Calculations on a substitutional F impurity at the O site (F(O)) (site 2 of 2) in rhombohedral SbNiO3 (R3) (1 in every 24 substituted) with PBE yield a net spin magnetisation per cell of 1 Bohr magnetons and a maximum atom-resolved spin moment of 1.440 Bohr magnetons.

With revPBE, we obtain for a neutral Al monovacancy (V(Al)) in rhombohedral Al2S3 (R-3c) (supercell size: 30 atoms) (remark: doubtful: the moment doesn't fit the electron count, so bands are partly filled on this k-mesh) a net spin magnetisation per cell of 1.484 Bohr magnetons and a maximum atom-resolved spin moment of 0.291 Bohr magnetons.

With PBEsol+D3(BJ), we obtain for a neutral Sb monovacancy (V(Sb)) (next to 4 In) in trigonal In2AlSb2As (P3m1) (supercell size: 24 atoms) (remark: doubtful: the moment doesn't fit the electron count, so bands are partly filled on this k-mesh) a net spin magnetisation per cell of 0.664 Bohr magnetons and a maximum atom-resolved spin moment of 0.039 Bohr magnetons.

With r2SCAN, we obtain for a neutral Fe monovacancy (V(Fe)) in orthorhombic CsFeS2 (Imm2) (supercell size: 32 atoms) a net spin magnetisation per cell of 2 Bohr magnetons and a maximum atom-resolved spin moment of 3.271 Bohr magnetons.

Calculations on a neutral S monovacancy (V(S)) in trigonal HfSSe (P-3m1) (supercell size: 24 atoms) with r2SCAN (remark: doubtful: the moment doesn't fit the electron count, so bands are partly filled on this k-mesh) yield a net spin magnetisation per cell of 1.703 Bohr magnetons and a maximum atom-resolved spin moment of 0.203 Bohr magnetons.

With PBE, we obtain for a neutral Zr monovacancy (V(Zr)) (site 2 of 2) in orthorhombic Zr2GeSiO8 (Cmm2) (supercell size: 24 atoms) a net spin magnetisation per cell of 3.926 Bohr magnetons and a maximum atom-resolved spin moment of 0.339 Bohr magnetons.

With WC, we obtain for a neutral Y vacancy in Y2InN3 (Immm) (30-atom cell) (remark: doubtful) a net spin magnetisation per cell of 2.909 Bohr magnetons.

Calculations on a neutral Si vacancy (site 2 of 4) in GeSi2N4 (Pm) (28-atom cell) with PBE yield a net spin magnetisation per cell of 3.998 Bohr magnetons.

With PBEsol+D3, we obtain for a neutral P vacancy in cristobalite-type BPO4 (I-4) (30-atom cell) a net spin magnetisation per cell of 1 Bohr magnetons and a maximum atom-resolved spin moment of 0.222 Bohr magnetons.

With r2SCAN, we obtain for a substitutional N impurity at the O site (N(O)) (site 2 of 6) in orthorhombic Hf3ZrO8 (Pmm2) (1 in every 16 substituted) a net spin magnetisation per cell of 1 Bohr magnetons and a maximum atom-resolved spin moment of 0.575 Bohr magnetons.

Calculations on a substitutional Si impurity at the Ga site (Si(Ga)) (site 2 of 3) in trigonal Ga3AlP4 (P3m1) (8.33% Si doping) with PW91 (remark: doubtful) yield a net spin magnetisation per cell of 0.001 Bohr magnetons and a maximum atom-resolved spin moment of 0.000 Bohr magnetons.

With PBEsol, we obtain for a neutral Ca vacancy (4-fold site) in Ca3SnH2 (Cmcm) (24-atom cell) (remark: doubtful) a net spin magnetisation per cell of 0.191 Bohr magnetons and a maximum atom-resolved spin moment of 0.020 Bohr magnetons.